hydroxylated α-cristobalite SiO2(101) with 4.9 single silanols per nm², etch step (*O)3SiF + HF(g) + H2O(g) → (*O)2SiF2 + *OH + H2O(g) (HF breaking the Si-O back bond, with H2O as the proton's relay), surface area of 1.63 nm² per cell by RPBE//r²SCAN+rVV10 (remark: not checked against measurements) => pre-reaction coadsorption energy of both molecules, negative when bound -0.76 eV, ΔE_rxn (separated reactants → separated products) 0.45 eV, overall reaction energy at the most favorable site found, separated reactants to separated products -0.06 eV, reaction energy from the separated reactants to the adsorbed products, before desorption 0.31 eV
Si(111), with one H on each top Si atom, etch step (*Si)3SiH + HF(g) + NH3(g) → (*Si)3SiF + H2(g) + NH3(g) (HF replacing H, with NH3 as the proton's relay), 1.15 nm² cell by rev-vdW-DF2//r²SCAN+rVV10 (remark: not checked against measurements) => pre-reaction coadsorption energy of both molecules, negative when bound -0.82 eV, ΔE_rxn (separated reactants → separated products) -0.98 eV, reaction energy from the separated reactants to the adsorbed products, before desorption -1.20 eV, total desorption energy of both gaseous products 0.21 eV